Compound	Symmetry	Case	Theory	Remark	Result	lab value
potassium hexafluoroaurate	R$\bar{3}$	at the lattice parameters of RbAuF$_6$	r2SCAN	without LO-TO splitting	highest optical phonon frequency at Γ 619 cm-1	-
Ba$_2$Ca$_4$P$_2$SbAs	I4mm	-	r2SCAN	-	hole effective mass (harmonic mean over directions) 1.730 m0; maximum phonon frequency at Γ (simulation cell) 318.1 cm-1; mixing energy relative to BaCa$_2$PSb and BaCa$_2$PAs in the P4mm structure 1.482 meV/atom	-
K$_4$CdN$_2$	R$\bar{3}$m	-	PBEsol	-	E$_f$ 0.24 eV per atom	-
ordered Al$_{0.5}$Ga$_{0.5}$SiO$_{3}$	P31m, No. 157	-	PBEsol	-	mean clamped-ion dielectric constant 3.332; directionally averaged long-wavelength refractive index 1.825; double refraction (n$_e$ − n$_o$) 0.025	-
wurtzite gallium phosphide	P6$_3$mc	-	HSE06	doubtful: it includes the strain energy of another functional's geometry	E$_f$ -0.50 eV per atom	GaP (F-43m): formation enthalpy = -101 kJ/mol, or -0.523 eV/atom
barium zincate	R$\bar{3}$m	external pressure of 3 GPa	revPBE0	-	theoretical E$_g$ (direct) 5.557 eV	-
ZrTa2MoSi2	Cm	-	MACE-MPA-0 (machine-learned potential)	-	E$_f$ -0.53 eV per atom	-
Bi2O2Se	I4/mmm	+1% uniaxial strain along [001]	PBEsol	-	average strain perpendicular to the loading direction -0.189 %	-